{"compound": "CdNbO6Ta", "space_group": "P3, no. 143", "method": "DFT (r2SCAN)", "ΔHf [eV per atom]": -2.6}
{"compound": "Mn3NbO8", "space_group": "Immm", "method": "hybrid DFT (HSE06)", "ΔHf [eV per atom]": -2.0}
{"compound": "HfO3Zr2", "space_group": "P-31m, no. 162", "method": "DFT (r2SCAN)", "ΔHf [eV per atom]": -2.7}
{"compound": "NiO3Pt", "space_group": "R-3, no. 148", "method": "r2SCAN+U", "ΔHf [eV per atom]": -0.9}
{"compound": "Cd2Cs2HgSTe3", "space_group": "C2, no. 5", "method": "DFT (r2SCAN)", "ΔHf [eV per atom]": -0.8}
{"compound": "Cl2PbTeTl2", "space_group": "I4/mmm, no. 139", "method": "r2SCAN+rVV10", "ΔHf [eV per atom]": -0.9}
{"compound": "AlB4Co2Fe2", "space_group": "Immm, no. 71", "method": "DFT (r2SCAN)", "ΔHf [eV per atom]": -0.3}
{"compound": "IrOs2Te6", "space_group": "Pnma, no. 62", "method": "DFT (r2SCAN)", "ΔHf [eV per atom]": -0.2}
{"compound": "Ag7O12S", "space_group": "F-43m, no. 216", "method": "DFT (r2SCAN)", "ΔHf [eV per atom]": -0.4}
{"compound": "Se2SiY3", "space_group": "Immm, no. 71", "method": "r2SCAN+rVV10", "ΔHf [eV per atom]": -1.8}
{"compound": "Hf3O8Pb", "space_group": "P-4m2, no. 115", "method": "hybrid DFT (HSE06)", "ΔHf [eV per atom]": -2.9}
{"compound": "OSb2Se2", "space_group": "C2/m, no. 12", "method": "HSE06+D3", "ΔHf [eV per atom]": -0.6}